First-principles data

With DD-r²SCAN, we obtain for S on O's site in beta-Ga2O3 (C2/m) (on the O site with 3 Ga neighbours at a mean 1.91 Å, net spin 1 μB at charge +1 and 0 μB at charge 0) (remark: one charge is never the lowest (negative U); such barriers missed their lab check, and real ones can be far lower) a classical capture barrier from the configuration-coordinate curves (electron capture at charge +1) of 1.66 eV and a Marcus capture barrier (electron capture at charge +1) of 1.81 eV.
Calculations on a nearest-neighbor B_Si–Mg_Si pair in 4H-SiC (both defects at cubic (k) sites of the Si sublattice, net magnetic moment 1 μB at q = -2 and 0 μB at q = -3, not the lowest-energy form but a metastable one at q = -3) with HISS (remark: the pair isn't bound at some charges; such barriers missed their lab check, and real ones can be far lower) yield a classical capture barrier from the configuration-coordinate curves (electron capture at charge -2) of 0.25 eV, a Marcus capture barrier (electron capture at charge -2) of 0.26 eV and a Marcus capture barrier (hole capture at charge -3) of 1.98 eV.
Calculations on a nearest-neighbor Mg_Hf–H_i pair in m-HfO2 (total magnetic moment 1 μB for q = -2 and 0 μB for q = -3, metastable configuration at q = -2) with HSE (remark: one charge is never the lowest (negative U); the pair isn't bound at some charges; one vibration describes it poorly; the host also self-traps holes; such barriers missed their lab check, and real ones can be far lower) yield a classical capture barrier from the configuration-coordinate curves (hole capture at charge -3) of 1.02 eV.
With DD-r²SCAN, we obtain for a nearest-neighbor Li_Ga–Sc_Ga pair in wurtzite GaN (#186) (N↑ − N↓ equivalent to 3 μB at q = +1 and 2 μB at q = 0) (remark: the same atoms are lower as another defect; the spin is unsure; the carrier changes its orbital on the way; from an extrapolated curve; such barriers missed their lab check, and real ones can be far lower) a classical capture barrier from the configuration-coordinate curves (hole capture at charge 0) of 0.04 eV and a Marcus capture barrier (hole capture at charge 0) of 0.04 eV.